* monoclinic Tl3Y2PuS6 (C2/m): r²SCAN+rVV10 average Bader volume per Tl atom 29.7 Å^3, average Bader volume per Y atom 14.5 Å^3, average Bader volume per Pu atom 20.4 Å^3, average Bader volume per S atom 29.2 Å^3
* Sr2GaVO6 (Fm-3m): r2SCAN average Bader volume per Sr atom 15.0 Å^3, average Bader volume per Ga atom 6.6 Å^3, average Bader volume per V atom 6.1 Å^3, average Bader volume per O atom 11.8 Å^3
* monoclinic Ca2Ti3O8 (C2/m): r2SCAN average Bader volume per Ca atom 12.3 Å^3, average Bader volume per Ti atom 6.9 Å^3, average Bader volume per O atom 14.3 Å^3
* rhombohedral Ca2BiAt (R-3m): r²SCAN+rVV10 average Bader volume per Ca atom 16.2 Å^3, average Bader volume per Bi atom 56.1 Å^3, average Bader volume per At atom 57.0 Å^3
* hexagonal Hf4CuInN2 (P-6m2): r2SCAN average Bader volume per Hf atom 14.1 Å^3, average Bader volume per Cu atom 20.8 Å^3, average Bader volume per In atom 25.4 Å^3, average Bader volume per N atom 11.9 Å^3
* rhombohedral InGe6Te8 (R-3): r²SCAN+rVV10 average Bader volume per In atom 19.3 Å^3, average Bader volume per Ge atom 22.5 Å^3, average Bader volume per Te atom 37.3 Å^3
* orthorhombic RbTlBe2F6 (Imma): r2SCAN average Bader volume per Rb atom 23.5 Å^3, average Bader volume per Tl atom 28.0 Å^3, average Bader volume per Be atom 1.3 Å^3, average Bader volume per F atom 16.2 Å^3
* In6ICl5 (C2/m): r²SCAN+rVV10 average Bader volume per In atom 28.5 Å^3, average Bader volume per I atom 45.0 Å^3, average Bader volume per Cl atom 30.2 Å^3
* BaAg2ZnF6 (P21/c): r2SCAN average Bader volume per Ag atom 19.5 Å^3, average Bader volume per Ba atom 24.1 Å^3, average Bader volume per Zn atom 8.5 Å^3, average Bader volume per F atom 13.8 Å^3
* tetragonal Ca2Rh4InSb3 (P-4m2): r2SCAN average Bader volume per Ca atom 14.3 Å^3, average Bader volume per Rh atom 22.6 Å^3, average Bader volume per In atom 19.2 Å^3, average Bader volume per Sb atom 24.0 Å^3
* tetragonal Fe2Co5AlB2 (P4/mbm): r2SCAN average Bader volume per Fe atom 10.3 Å^3, average Bader volume per Co atom 12.0 Å^3, average Bader volume per Al atom 5.0 Å^3, average Bader volume per B atom 7.2 Å^3
* monoclinic La2RhGa3 (Cm): r2SCAN average Bader volume per La atom 23.4 Å^3, average Bader volume per Rh atom 24.1 Å^3, average Bader volume per Ga atom 21.3 Å^3
* monoclinic RbCaVS4 (P21/m): r²SCAN+rVV10 average Bader volume per Rb atom 27.9 Å^3, average Bader volume per Ca atom 13.7 Å^3, average Bader volume per V atom 9.4 Å^3, average Bader volume per S atom 32.7 Å^3
* CaSiB (P-6m2): r2SCAN average Bader volume per Ca atom 13.2 Å^3, average Bader volume per Si atom 14.9 Å^3, average Bader volume per B atom 19.5 Å^3
* trigonal Cs3KCa2F9 (P-3m1): r2SCAN average Bader volume per Cs atom 35.7 Å^3, average Bader volume per K atom 17.6 Å^3, average Bader volume per Ca atom 11.3 Å^3, average Bader volume per F atom 17.3 Å^3
* tetragonal Au2Ga3Al (P-4m2): r2SCAN average Bader volume per Au atom 27.6 Å^3, average Bader volume per Ga atom 16.0 Å^3, average Bader volume per Al atom 8.2 Å^3